Calculations on InK2Cl3 (space group Immm) with DFT-r2SCAN yield a volume per atom of 32 Å3/atom.